DFT results

EtCOOH adsorbed on bare monoclinic ZrO2(-111) (coverage 0.75 per nm², intact) was studied in r²SCAN+rVV10 (remark: at best metastable, as a reacted form is lower in r2SCAN+rVV10; a bond of the surface opens), where its shortest O(adsorbate)-Zr(surface) bond length equals 2.05 angstrom, its shortest C(adsorbate)-O(surface) bond length equals 1.42 angstrom, its d_min(H···O) of O-H···O hydrogen bonds, adsorbate H to acceptor equals 1.88 angstrom, its largest adsorption-induced change in C-O bond length equals 0.145 angstrom, its largest adsorption-induced change in O-H bond length equals 0.019 angstrom and its maximum change in C–C bond length upon adsorption equals 0.012 angstrom.